Computed values

## platinum (Fm$\bar{3}$m, cubic), in shear on (110) along [001], other stresses relaxed
RPBE results
remark: the same calculation in r2SCAN missed its lab check; sensitive to the electronic smearing; in r2SCAN an instability sets in before the peak
ideal shear strength (first peak of the true stress): 5.45 GPa

## carbon (Fd$\bar{3}$m, cubic), in shear on (111) along [1-10], other stresses relaxed
RPBE results
remark: the same calculation in r2SCAN missed its lab check
ideal shear strength (first peak of the true stress): 99.8 GPa

## molybdenum disilicide (I4/mmm, tetragonal), C11b structure, in shear on (001) along [110], other stresses relaxed
RPBE results
remark: the same calculation in r2SCAN missed its lab check
ideal shear strength (first peak of the true stress): 32.1 GPa

## silicon (Fd$\bar{3}$m, cubic), ordered C-for-Si substitution (1 per 32 Si sites), neutral Si31C cell of symmetry I-43m, in shear on (111) along [11-2], other stresses relaxed
r²SCAN results
remark: not checked against measurements; earlier instabilities weren't tested
ideal shear strength (first peak of the true stress): 9.24 GPa
engineering shear strain at the peak stress: 31.5 %
change in the ideal shear strength from the pure host's: -2.3 %

## aluminum nitride (P6$_3$mc, hexagonal), ordered Si-for-N substitution (1 per 8 N sites), wurtzite structure, neutral Al8N7Si cell of symmetry P3m1, in shear on (10-10) along [-12-10], other stresses relaxed
GGA-PBEsol results
remark: not checked against measurements; earlier instabilities weren't tested
ideal shear strength (first peak of the true stress): 11.0 GPa
engineering shear strain at the peak stress: 26.5 %
change in the ideal shear strength from the pure host's: -34.5 %

## iron (Im$\bar{3}$m, cubic), in shear on (110) along [1-11], other stresses relaxed
RPBE results
remark: the same calculation in PBEsol missed its lab check; functionals differ widely for this metal
ideal shear strength (first peak of the true stress): 6.19 GPa

## zinc(II) oxide (P6$_3$mc, hexagonal), wurtzite structure, in shear on (0001) along [1-100], other stresses relaxed
r²SCAN results
remark: this method missed its lab check
ideal shear strength (first peak of the true stress): 8.28 GPa
ratio of the ideal strength to the shear modulus: 0.211

## ruthenium metal (P6$_3$/mmc, hexagonal), in shear on (0001) along [1-100], other stresses relaxed
RPBE results
remark: the same calculation in r2SCAN missed its lab check
ideal shear strength (first peak of the true stress): 15.8 GPa

## Mo (Im-3m), in shear on (110) along [1-10], other stresses relaxed
RPBE results
remark: the same calculation in r2SCAN missed its lab check
ideal shear strength (first peak of the true stress): 17.0 GPa

## tantalum metal (Im$\bar{3}$m, cubic), under a constant hydrostatic pressure of 8 GPa, in shear on (112) along [-1-11], other stresses relaxed, stress and strain counted from the hydrostatic state
GGA-PBEsol results
remark: not checked against measurements; in r2SCAN an instability sets in before the peak
ideal shear strength (first peak of the true stress): 7.91 GPa
engineering shear strain at the peak stress: 19.8 %

## LN (R3c, rhombohedral), LiNbO3-type structure, in shear on (0001) along [-1100], other stresses relaxed
r²SCAN results
remark: this method missed its lab check
ideal shear strength (first peak of the true stress): 10.9 GPa
ratio of the ideal strength to the shear modulus: 0.185

## aluminum (Fm$\bar{3}$m, cubic), under a constant hydrostatic pressure of 8 GPa, in shear on (111) along [11-2], other stresses relaxed, stress and strain counted from the hydrostatic state
GGA-PBEsol results
remark: not checked against measurements; in r2SCAN an instability sets in before the peak
ideal shear strength (first peak of the true stress): 4.59 GPa
engineering shear strain at the peak stress: 18.8 %

## titanium (P6$_3$/mmc, hexagonal), in shear on (10-10) along [-12-10], other stresses relaxed
GGA-PBEsol results
remark: the same calculation in r2SCAN missed its lab check; in r2SCAN the structure is unstable, or nearly so, even before it's strained; sensitive to the electronic smearing; earlier instabilities weren't tested
ideal shear strength (first peak of the true stress): 2.86 GPa

## zirconium diboride (P6/mmm, hexagonal), AlB2-type structure, in shear on (0001) along [2-1-10], other stresses relaxed
r²SCAN results
remark: this method missed its lab check; in r2SCAN an instability sets in before the peak
ideal shear strength (first peak of the true stress): 42.6 GPa
ratio of the ideal strength to the shear modulus: 0.166

## SiC (P63mc), 4H polytype, in shear on (10-10) along [-12-10], other stresses relaxed
GGA-PBEsol results
remark: the same calculation in r2SCAN missed its lab check
ideal shear strength (first peak of the true stress): 32.8 GPa

## gallium(III) nitride (P6$_3$mc, hexagonal), ordered In-for-Ga substitution (1 per 6 Ga sites), wurtzite structure, neutral Ga5InN6 cell of symmetry P31m, in shear on (10-10) along [-12-10], other stresses relaxed
GGA-PBEsol results
remark: not checked against measurements; earlier instabilities weren't tested
ideal shear strength (first peak of the true stress): 16.5 GPa
engineering shear strain at the peak stress: 28 %
change in the ideal shear strength from the pure host's: -13.8 %

## gallium(III) arsenide (F$\bar{4}$3m, cubic), in shear on (001) along [110], other stresses relaxed
GGA-PBEsol results
remark: the same calculation in r2SCAN missed its lab check
ideal shear strength (first peak of the true stress): 10.3 GPa

## InP (F-43m), in shear on (111) along [-1-12], other stresses relaxed
r²SCAN results
remark: this method missed its lab check; in r2SCAN an instability sets in before the peak
ideal shear strength (first peak of the true stress): 9.07 GPa
ratio of the ideal strength to the shear modulus: 0.338

## tungsten (Im$\bar{3}$m, cubic), in shear on (110) along [1-11], other stresses relaxed
GGA-PBEsol results
remark: the same calculation in r2SCAN missed its lab check
ideal shear strength (first peak of the true stress): 18.6 GPa

## gallia (C2/m, monoclinic), β-gallia-type structure, axes b < c < a, β = 104°, in shear on (100) along [00-1], other stresses relaxed
HSE06 on r2SCAN geometries results
remark: the same calculation in r2SCAN missed its lab check
ideal shear strength (estimated at r2SCAN's peak strain): 15.1 GPa

## aluminium oxide (R$\bar{3}$c, rhombohedral), corundum-type structure, in shear on (0001) along [-1100], other stresses relaxed
RPBE results
remark: the same calculation in r2SCAN missed its lab check; in r2SCAN an instability sets in before the peak
ideal shear strength (first peak of the true stress): 17.4 GPa

## HfO2 (P21/c), baddeleyite structure, axes a < b < c, β = 100°, in shear on (110) along [001], other stresses relaxed
RPBE results
remark: the same calculation in r2SCAN missed its lab check
ideal shear strength (first peak of the true stress): 6.27 GPa

## purple gold (Fm$\bar{3}$m, cubic), fluorite-type structure, in shear on (001) along [100], other stresses relaxed
r²SCAN results
remark: this method missed its lab check; the structure may change to another form before the highest stress
ideal shear strength (first peak of the true stress): 5.15 GPa
ratio of the ideal strength to the shear modulus: 0.094

## platinum dialuminide (Fm$\bar{3}$m, cubic), fluorite-type structure, in shear on (001) along [100], other stresses relaxed
r²SCAN results
remark: this method missed its lab check; in r2SCAN an instability sets in before the peak
ideal shear strength (first peak of the true stress): 3.46 GPa
ratio of the ideal strength to the shear modulus: 0.069

## SiO2 (P3121), α-quartz structure, in shear on (01-11) along [2-1-10], other stresses relaxed
r²SCAN results
remark: this method missed its lab check; the indices depend on the axes' setting, which may be turned 180° about c from the usual one
ideal shear strength (first peak of the true stress): 14.1 GPa
ratio of the ideal strength to the shear modulus: 0.509

## nickel monoaluminide (Pm$\bar{3}$m, cubic), in shear on (112) along [-1-11], other stresses relaxed
r²SCAN results
remark: this method missed its lab check
ideal shear strength (first peak of the true stress): 8.38 GPa
ratio of the ideal strength to the shear modulus: 0.153

## nickel monosilicide (Pnma, orthorhombic), MnP-type structure, axes b < a < c, in shear on (010) along [100], other stresses relaxed
r²SCAN results
remark: this method missed its lab check; not well converged with the k-mesh, so an early peak may not be real
ideal shear strength (first peak of the true stress): 16.3 GPa
ratio of the ideal strength to the shear modulus: 0.116

## barium titanium oxide (P4mm, tetragonal), tetragonal perovskite structure, in shear on (010) along [001], other stresses relaxed
r²SCAN results
remark: this method missed its lab check; in r2SCAN the structure is unstable, or nearly so, even before it's strained; earlier instabilities weren't tested
ideal shear strength (first peak of the true stress): 9.97 GPa

## lithium tantalate (R3c, rhombohedral), LiNbO3-type structure, in shear on (0001) along [-1100], other stresses relaxed
HSE06 on r2SCAN geometries results
remark: the same calculation in r2SCAN missed its lab check; the functionals may not fail in the same way; in r2SCAN an instability sets in before the peak
ideal shear strength (estimated at r2SCAN's peak strain): 12.5 GPa

## tungsten disilicide (I4/mmm, tetragonal), C11b structure, in shear on (001) along [110], other stresses relaxed
r²SCAN results
remark: this method missed its lab check
ideal shear strength (first peak of the true stress): 39.5 GPa
ratio of the ideal strength to the shear modulus: 0.179

## copper (Fm$\bar{3}$m, cubic), in shear on (001) along [110], other stresses relaxed
RPBE results
remark: the same calculation in r2SCAN missed its lab check; in r2SCAN an instability sets in before the peak
ideal shear strength (first peak of the true stress): 8.21 GPa

## magnesia (Fm$\bar{3}$m, cubic), in shear on (111) along [11-2], other stresses relaxed
HSE06 on r2SCAN geometries results
remark: the same calculation in r2SCAN missed its lab check; in r2SCAN an instability sets in before the peak
ideal shear strength (estimated at r2SCAN's peak strain): 29.1 GPa